Computed values

At the DFT (r2SCAN) level, an O atom (bonded to 2 In, 1 Ga and 1 Zn; 2.57 Å from the defect) at an O vacancy holding one H (charge +1; as H on metal; the missing O was bonded to 2 In, 1 Ga and 1 Zn; nearest metals In at 1.8 Å, Zn at 2.2 Å, Ga at 2.2 Å, In at 2.5 Å and Zn at 3.4 Å) in amorphous In-Ga-Zn oxide (In:Ga:Zn = 1:3:6) (remark: not checked against measurements; a learned potential made the glass; includes a lasting rearrangement of the glass; without the cell's charged background, about 0.2 eV higher per unit of positive charge; with the core hole its sign may differ) shows an initial-state O 1s binding-energy shift (relative to its element's mean in the defect-free film) of -0.22 eV and an initial-state O 1s binding-energy shift (relative to the same atom without the defect) of 0.29 eV.
At the r2SCAN+rVV10 level, H2O adsorbed on bare Co(0001) (coverage 1.19 per nm², intact) (remark: this method missed its lab check) shows an adsorption energy (negative if bound) of -0.55 eV.
At the DFT (PBEsol) level, wurtzite-structure Al<sub>0.67</sub>Sc<sub>0.33</sub>N with 12.5% of its cation sites occupied by B (stress-free, one quasi-random Al26Sc16B6N48 cell, lowest unconstrained path found for polarization reversal in 48 formula units) (remark: not checked against measurements) shows a switching barrier of 56.3 meV per formula unit.
According to r2SCAN+rVV10, the removal of one surface atom as Ni(g) on initially bare Ni(111), after adsorbing 4.8 H per nm² (0.62 nm² cell) (remark: not checked against measurements; an upper bound; its electronic state is in doubt) has a removal energy (at the easiest site found, with any ligands taken from the surface) of 6.04 eV.
According to hybrid DFT (HSE06), interstitial O in amorphous In-Zn oxide (In:Zn = 2:1) (at a site where it rests at charge 0 as a peroxide ion, with O bonded to In at 2.18 Å, In at 2.28 Å, In at 2.38 Å, In at 2.59 Å, and O bonded to In at 2.23 Å, In at 2.33 Å, In at 2.49 Å, Fermi level at the conduction band minimum, against ½O2) (remark: a learned potential made the glass; not checked against measurements, and a related check on crystals missed; one site in one model) has a formation energy (charge 0) of 1.08 eV and a formation energy (charge -2) of -0.25 eV.
According to r2SCAN ΔSCF on HSE06 geometries, a Si atom (bonded to 4 O at 1.60 to 1.64 Å; 4.0 Å from the defect's centre; 1.4 Å into the amorphous SiO2 from the Si/SiO2 interface at the channel's upper face) at a Si dangling bond (backed by three Si, a centre of the Pb family) (charge 0; spin moment 1 μB; 0.9 Å into the Si from the Si/SiO2 interface at the channel's upper face) in a stack of HfO2/SiO2 on Si(110) (remark: atoms' shifts narrowly missed their lab check; one small model of the interface; the mean of any spin-split line; the frozen core made Si's shifts 12% too large in test molecules; includes this model's interface dipole) has a core-level Si 2p binding-energy shift (relative to the mean line inside the Si without the defect) of 3.16 eV.
According to rev-vdW-DF2, CH<sub>2</sub>CC_ads → CHCC_ads + H_ads on silicon-terminated NbSi<sub>2</sub>(10-12) (remark: not checked against measurements; the surface itself rearranges) has a reaction energy (each species adsorbed separately) of -0.15 eV.
At the HSE06-D3(BJ)//r2SCAN+rVV10 level, the reaction BH3(g) → BH2* + H* (dissociative adsorption; BH2 goes to the C atom and H to the Si atom) at an atom of a step's edge and the lower terrace's nearest (bare Si and bare C) on otherwise H-covered 4H-SiC(000-1) with bilayer steps (2.62 nm² cell) (remark: not checked against measurements) shows a reaction energy (from the separated reactants to the product) of -4.06 eV.
At the DFT-LDA level, layered hexagonal (held flat) AlN with Y on 16.7% of the cation sites (clamped to the wurtzite phase's (0001) plane at -2% biaxial strain, one quasi-random Al40Y8N48 cell) (remark: not checked against measurements) shows an energy relative to the wurtzite film of 509.9 meV per formula unit.
According to LAK on r2SCAN geometries, an O atom (bonded to 1 In, 1 Ga and 2 Zn; 3.61 Å from the defect) at an O vacancy holding one H (charge +1; as H on metal; the missing O was bonded to 1 In, 1 Ga and 2 Zn; nearest metals Zn at 1.7 Å, Zn at 1.8 Å, Ga at 2.1 Å, In at 3.0 Å and Zn at 3.2 Å) in a-InGaZnO<sub>4</sub> model prepared by cooling at 3 K/ps (remark: such values missed their lab check; a learned potential made the glass; includes a lasting rearrangement of the glass) has a quadrupole coupling C_Q of ¹⁷O of -3.96 MHz.
According to ωB97M-V//ωB97X-D3(BJ), the formation of the Ir(CO)<sub>3</sub>⁺/Cl⁻ ion pair in electron collisions with free IrCl(CO)<sub>3</sub> molecules (remark: not checked against measurements) has a thermochemical threshold energy at 0 K of 7.99 eV.
At the B3LYP-D4/C-PCM with no outer waters level, aqueous [Ce(HO2)2(OH)(H2O)4] (roughly square antiprismatic, doublet, ligand bound by 2 O and 1 OH, protonated at O and coordinated O; ligand, in any protonation state: peroxide) shows a O-H bond length of the most positive H of 0.970 Å, a zero-point energy of 361.8 kJ/mol and a coordination number of Ce of 8.
According to r2SCAN+rVV10, polar orthorhombic (Pca21) ZrO<sub>2</sub> with Sc on 6.25% of the cation sites and compensating vacancies on 1.56% of the O sites ((001) film at -3% biaxial strain, one quasi-random Zr30Sc2O63 cell, single domain, axis 1 the long one and 3 along the polarization as counted from fluorite) (remark: not checked against measurements; functionals disagree widely) has a piezoelectric constant e33 of -0.36 C/m².
According to DFT (PBEsol), the band of the rock of CH3 bonded to Si (the highest in wavenumber of 3 such; 2 modes per cell) at the reacting site after the step N-H* + SiMe2(NMe2)2 → N-SiMe2(NMe2)* + HNMe2 on (0001) face of beta-Si<sub>3</sub>N<sub>4</sub> carrying 6.0 NH<sub>2</sub> sites and 6.0 NH sites per nm² (1.5 nm² cell) (remark: such values missed their lab check in r2SCAN+rVV10; the product may have lower forms) has a harmonic wavenumber (intensity-weighted mean) of 816 cm-1.
At the rev-vdW-DF2 level, the band of the Si-O stretch of OH bonded to Ru and Si (mixed with the motion of the slab's own bonds; bend of CH bonded to two C and Ru; one mode per cell) at the reacting site after the step O-H* + Ru(EtCp)(dmpd) → O-Ru(EtCp)* + Hdmpd (dmpd = 2,4-dimethylpentadienyl) on α-cristobalite SiO<sub>2</sub>(101) slab bearing 4.9 single silanols (≡Si-OH) per square nanometer of surface (1.6 nm² cell) (remark: not checked against measurements; the product may have lower forms) shows an infrared intensity (per cell, field normal to the surface) of 39 km/mol.
According to PBE0-D3(BJ), the gas-phase reaction SiCl3(OtBu) → SiCl3(OH) + Me2C=CH2 has a magnitude of the transition state's imaginary frequency of 880 cm-1, a C-H distance in the transition state (breaking bond) of 1.197 Å, a O-C distance in the transition state (breaking bond) of 2.365 Å and a O-H distance in the transition state (forming bond) of 1.550 Å.
According to HISS, a mercury dopant on a hafnium site (Hg<sub>Hf</sub>) in baddeleyite-type hafnium(IV) oxide (net spin 0 μB at charge 0 and 1 μB at charge -1) (remark: this method missed its lab check) has a transition level above valence band (0/-1) of 1.99 eV and a transition level below conduction band (0/-1) of 4.58 eV.
At the optB86b-vdW level, an antiparallel bilayer of HfSe2 midway between AbC AcB and AbC BaC stacking (sites lettered from the bottom, anions in capitals) (remark: not checked against measurements; sensitive to the choice of valence shells) shows an energy relative to AbC AcB stacking of 12.99 meV per unit cell and an interlayer spacing between the facing atomic planes of 3.206 Å.
According to rev-vdW-DF2//r2SCAN+rVV10, the reaction Y* + 3 F* + 3 C2H6(g) → Y vacancy + Y(C2H5)3(g) + 3 HF(g) at a top Y atom (originally bonded to 8 F) on (010) YF<sub>3</sub> surface (1.66 nm² cell) (remark: r2SCAN+rVV10 missed its lab check on which materials etch) has an overall reaction energy per atom removed of 13.64 eV.
At the PBE0-D3(BJ) level, gaseous Ge(NMe2) shows a Ge-N distance (centre to ligand) of 1.818 Å, an intrinsic atomic orbital charge on the central Ge of 0.18 e and a Bader charge on the central Ge of 0.49 e.
At the PBEsol ΔSCF on HSE06 geometries level, a Si atom (bonded to 1 P at 2.29 Å and 3 Si at 2.34 to 2.40 Å; bonded to the added P; 1.8 Å into the Si from the interface) at a Si dangling bond (backed by three Si) with P in place of the Si (charge 0; 0.5 Å into the Si from the interface) in a stack of Si(001)–HfO<sub>2</sub> interface (remark: atoms' shifts narrowly missed their lab check; one small model of the interface; the frozen core made Si's shifts 12% too large in test molecules) shows a core-level Si 2p binding-energy shift (relative to the mean line inside the Si without the defect) of 0.36 eV, an initial-state part of the Si 2p shift (relative to the mean line inside the Si without the defect) of 0.33 eV and a final-state (screening) part of the Si 2p shift (relative to the mean line inside the Si without the defect) of 0.03 eV.
At the DFT (r2SCAN) level, a Si dangling bond (backed by three Si, a model of the Pb1 centre) near the interface of Si4O5N2 on Si(001) (1.0 Å into the Si from interface 2, total charge 0, reaction: Si• + H2 → Si-H + H) (remark: one path at one site in one model; the released atom ends up bonded, not free; only H's modes are counted; the same calculation in HSE06 missed its lab check) shows a zero-point correction to the forward barrier (with hydrogen) of -0.125 eV, a zero-point correction to the forward barrier (with deuterium) of -0.089 eV, a zero-point correction to the reverse barrier (with hydrogen) of -0.129 eV, a zero-point correction to the reverse barrier (with deuterium) of -0.091 eV, a zero-point correction to the reaction energy (with hydrogen) of 0.004 eV and a zero-point correction to the reaction energy (with deuterium) of 0.003 eV.
According to DFT (r2SCAN), orthorhombic Li<sub>4</sub>Ba<sub>3</sub>Bi<sub>4</sub> (Immm) (r2SCAN structure, axes a < b < c) (remark: without dispersion, so weakly bound layers or chains may lie too far apart) has a mean Fermi velocity of 4.00 ×10⁵ m/s.
At the HSE06 on r2SCAN geometries level, a Zn atom (bonded to 4 O; 3.02 Å from the defect) at interstitial H (charge -1; as a hydroxyl; nearest metals Zn at 2.5 Å, In at 2.6 Å, Zn at 2.6 Å, Zn at 2.9 Å and Zn at 3.0 Å) in amorphous mixed oxide of indium, gallium and zinc in the atomic proportions 1:1:2 (remark: such values missed their lab check; a learned potential made the glass; it may ionize in a larger cell; metals trap two of the electrons, and in HSE06 such forms are almost never as stable as charge +1; includes a lasting rearrangement of the glass) shows a quadrupole coupling C_Q of ⁶⁷Zn of 26.9 MHz.
According to HSE06 (relaxed in HSE06) + transition-state theory with r2SCAN prefactors, missing oxygen atom in amorphous In-Zn oxide with an In-to-Zn atomic ratio of 1:3 (153-atom sample no. 3) (remark: a learned potential made the glass; not checked against measurements; the highest saddle's energy is only estimated) has a log10 of the defect's diffusivity in cm²/s (charge +2, at 100 °C) of -23.6, a log10 of the defect's diffusivity in cm²/s (charge +2, at 200 °C) of -18.9, a log10 of the defect's diffusivity in cm²/s (charge +2, at 300 °C) of -15.8 and a log10 of the defect's diffusivity in cm²/s (charge +2, at 400 °C) of -13.6.
At the DFT (PBEsol) level, P21/c ZrO<sub>2</sub> with 6.25% of the cations replaced by Ti (clamped to the polar phase's (001) plane at +3% biaxial strain, in its own lowest orientation, one quasi-random Zr30Ti2O64 cell) (remark: not checked against measurements) shows a shortest edge of the pseudocubic cell of 5.086 Å, a middle edge of the pseudocubic cell of 5.181 Å and a longest edge of the pseudocubic cell of 5.406 Å.
At the r2SCAN-D4//ωB97X-D3(BJ) level, gaseous PtOBr2 (name: dibromooxoplatinum) (remark: not checked against measurements) shows an anion vertical detachment energy of 3.61 eV.
At the RPBE//r2SCAN+rVV10 level, the etch step NF3(g) → F (on 1 Al) + 2 F (each on 2 Al) + N (on 2 Al and 2 Ni) (NF3 breaking its N-F bond) on bare NiAl(110) (0.92 nm² cell) (remark: not checked against measurements) shows an activation barrier (from the adsorbed state) of 0.62 eV, a transition-state energy (relative to the separated reactants) of 0.72 eV, a reverse barrier of 9.11 eV and an overall barrier (largest rise from any state to a later one) of 0.72 eV.
At the hybrid DFT (HSE06) level, polar orthorhombic (Pca21) ZrO2 with Y on 3.12% of the cation sites, Sc on 3.12% of the cation sites and compensating vacancies on 1.56% of the O sites (stress-free, one quasi-random Zr30YScO63 cell, single domain, axis 1 the long one and 3 along the polarization as counted from fluorite) (remark: not checked against measurements) shows an elastic constant C11 of 339 GPa, an elastic constant C22 of 390 GPa, an elastic constant C33 of 392 GPa, an elastic constant C23 of 130 GPa, an elastic constant C13 of 102 GPa and an elastic constant C12 of 133 GPa.
At the transition-state theory on r2SCAN+rVV10 (no better than guessing on published processes) level, the initial uptake of Hf(NO3)4 with no inhibitor on bare Cu(111) versus AlN(0001), with NH2 on three in four of the top Al atoms and NH3 on the rest (precursor at 10 Pa) (remark: this method missed its lab check on sticking probabilities; first steps on ideal surfaces, not a film's selectivity; this approach missed its lab check on selectivity; uptake on AlN may be too high; uptake on Cu(111) may be too high) shows a log10 of the uptake rate on Cu(111) over that on AlN (150 °C) of 18.7, a log10 of the uptake rate on Cu(111) over that on AlN (250 °C) of 16.4 and a log10 of the uptake rate on Cu(111) over that on AlN (350 °C) of 14.7.
At the harmonic transition-state theory on RPBE//rev-vdW-DF2 level, the reaction C2H6* → C2H5* + H* on Si/Ti-terminated Ti5Si3(0001) (remark: the program warned about an electronic state; its magnetic state may differ from rev-vdW-DF2's; the reactant is unbound in this method, so this means little) shows a log10 of the forward rate constant in s⁻¹ (200 °C) of 4.5, a log10 of the forward rate constant in s⁻¹ (300 °C) of 5.7 and a log10 of the forward rate constant in s⁻¹ (400 °C) of 6.6.
At the DFT (r2SCAN) level, the Σ31 (651)[-111] symmetric tilt grain boundary in fcc Cu shows a radius of the largest interstitial hole, to the nearest nucleus of 2.00 Å.